First-principles data

| formula | case | method | remark | largest free energy barrier at 80 °C measured from the reactants or any preceding minimum [kJ/mol] | log10 of the pseudo-first-order Eyring rate constant per bond in s⁻¹ at 80 °C and 1 mol/L preassociated etchant | largest free energy barrier at 130 °C measured from the reactants or any preceding minimum [kJ/mol] | log10 of the pseudo-first-order Eyring rate constant per bond in s⁻¹ at 130 °C and 1 mol/L preassociated etchant |
|---|---|---|---|---|---|---|---|
| reaction in which H2SO5 oxidizes the Si-Si bond of the silicon model cluster SiH(SiH3)2-SiH3 in water | 3 more explicit waters, c(etchant) = 1 mol/L, etchant preassembled, oxidation in one step | ωB97M-V/SMD//B3LYP-D4 | this method missed its lab check; the change with temperature is unreliable; probably too high, as this functional overestimates saddles with a long O-O bond | 145.5 | -8.7 | 154.2 | -7.1 |